Q: What does r2SCAN give for the (11-20) surface of CaPtGa [P-6m2] (10.7 Å film)?
A: The DOS within ~0.2 eV of E_F is 0.549 states/eV per atom.